Computed values

| Crystal | Symmetry | System | Method | Remark | Result |
|---|---|---|---|---|---|
| hemimorphite (Zn₄Si₂O₇(OH)₂·H₂O) | - | electrons in the conduction band | r2SCAN + SOC | - | Seebeck coefficient at 600 K (doping 1e+18 per cm³) -474 μV/K; Seebeck coefficient at 600 K (doping 1e+19 per cm³) -279 μV/K; Seebeck coefficient at 600 K (doping 1e+20 per cm³) -110 μV/K |
| MoIn₆O₁₂ | #148 | electrons in the conduction band | r2SCAN + SOC | - | Seebeck coefficient at 600 K (doping 1e+18 per cm³) -781 μV/K; Seebeck coefficient at 600 K (doping 1e+19 per cm³) -582 μV/K; Seebeck coefficient at 600 K (doping 1e+20 per cm³) -384 μV/K; Seebeck coefficient at 600 K (doping 1e+21 per cm³) -184 μV/K |
| LiLa2NbO6 | P21/c | electrons | r2SCAN + SOC | - | Seebeck coefficient at 600 K (doping 1e+18 per cm³) -740 μV/K; Seebeck coefficient at 600 K (doping 1e+19 per cm³) -542 μV/K; Seebeck coefficient at 600 K (doping 1e+20 per cm³) -346 μV/K; Seebeck coefficient at 600 K (doping 1e+21 per cm³) -165 μV/K |
| Y2Ti2O7 | Cmc21 | holes | HSE06 + SOC | The holes are so heavy that they may hop rather than move in bands, which the calculation assumes | Seebeck coefficient at 600 K (doping 1e+18 per cm³) 824 μV/K; Seebeck coefficient at 600 K (doping 1e+19 per cm³) 626 μV/K; Seebeck coefficient at 600 K (doping 1e+20 per cm³) 428 μV/K; Seebeck coefficient at 600 K (doping 1e+21 per cm³) 230 μV/K |